Computed values

AlB2-type TaB₂, applied [1-100]–[0001] shear of +5.4% | DFT-PBEsol | N(E) within ~0.2 eV of EF 0.314 states/eV per atom | ⟨vF⟩ 8.847 10⁵ m/s | direction-averaged Drude plasma frequency 8.953 eV | directionally averaged resistivity–mean free path product 6.029 10⁻¹⁶ Ω m² | energy relative to the unstrained structure 18.96 meV per atom | τ 12.53 GPa